DFT results

Compound  Space group  System  observed  Method  Remark  Result
lead metastannate  R-3, No. 148  under 6 GPa  -  DFT-r2SCAN  -  enthalpy difference with respect to the Fd-3m structure -114.8 meV per atom
Ce2AgAuSn2  P3m1, No. 156  -  -  DFT-HSE06  -  calculated energy gap 0.0 eV
Bi2SbGaS6  R3m, No. 160  -  -  HSE06+D3(BJ)  -  volume per atom 23 A^3/atom
Ni5Si  Cmmm, No. 65  ferromagnetic (100) sheets with alternating magnetization  -  DFT-r2SCAN  -  a 3.480 Å; b-axis length 10.21 Å; lattice constant c 3.518 Å; ρ_calc 8.542 g cm⁻³; average distance from each atom to its closest neighbor 2.416 Å
GeSn4S7Se3  P3m1, No. 156  -  -  r2SCAN+rVV10  -  E_form -0.5 eV/atom
RbLaSe2  R-3m  -  -  DFT-HSE06  -  calculated direct band gap 3.420 eV; hole effective mass (harmonic mean over directions) 0.587 mₑ
GeIrSi  Pnma, No. 62  -  -  DFT-PBEsol  -  volume per atom 15 A^3/atom
ScHfCoZn  P4mm, No. 99  -  -  MACE-MPA-0 (machine-learned potential)  -  C44 44.74 GPa; Hill-averaged Poisson ratio 0.289; longitudinal sound velocity v_l (polycrystalline) 4.185 km/s; speed of sound (shear waves, polycrystal) 2.279 km/s; elastic Debye temperature θ_D 294.9 K
Ga2Si2Se7  C2/m, No. 12  -  -  GW (G0W0@HSE06)  -  calculated direct band gap 1.329 eV
Cs2MgGeS4  I-42m, No. 121  -  -  TASK  -  electron effective mass 1.65 mₑ
ScAgP2Se6  P-31c  -  -  r2SCAN+D3(BJ)  -  E_form -0.6 eV/atom
Cs2ScI5  P4/mmm, No. 123  uniaxial [001] strain of -1.5%  -  LAK  -  calculated energy gap 2.2 eV
NbW8  I4/mmm  +3% biaxial strain in the (001) plane  -  MS2  -  electronic density of states near the Fermi level (within about 0.2 eV) 0.415 states/eV per atom
ScGe3  Cmcm, No. 63  -  -  rVV10  -  E_form -0.3 eV/atom
AlB2N3  P63/m, No. 176  -  -  M08-SO  -  calculated energy gap 6.5 eV
V4Pt5Pd  P4/mmm, No. 123  -  -  DFT-HSE06  -  E_form -0.6 eV/atom
CaLa5S8  I-4, No. 82  -  -  TM  -  electronic density of states near the Fermi level (within about 0.4 eV) 0.515 states/eV per atom
VCr2Mn3  P4/mmm  -  -  DFT-PBEsol  -  volume per atom 11 A^3/atom
ordered Ta0.5Nb0.5Ir3  P-6m2, No. 187  biaxial ε_∥ = +1.5%, (0001) plane  -  DFT-r2SCAN  -  a 5.633 Å; lattice constant c 4.426 Å; ρ_calc 19.49 g cm⁻³; average distance from each atom to its closest neighbor 2.739 Å; minimum distance from Ir to its nearest neighbors 2.732 Å; longest Ir bond length in the first coordination shell 2.862 Å
Pt3CuNi4  Pmm2, No. 25  -  -  EAM (force field)  without LO-TO splitting  ω_max(Γ) 276 1/cm
Ni2CuAl  Pmmn, No. 59  -  -  DFT-PBEsol  -  volume per atom 11 A^3/atom
Nb2BiS6  C2/m, No. 12  -  -  DFT-PBEsol  -  electronic density of states near the Fermi level (within about 0.2 eV) 0.226 states/eV per atom
InSb4Te7  P-3m1, No. 164  -  -  optPBE-vdW  -  electronic density of states near the Fermi level (within about 0.4 eV) 0.281 states/eV per atom
cubic KTO  -  biaxial ε_∥ = -1%, (110) plane  unstrained KTaO3 (perovskite, Pm-3m): band gap = 3.6 eV  DD-PBE0  -  calculated energy gap 3.7 eV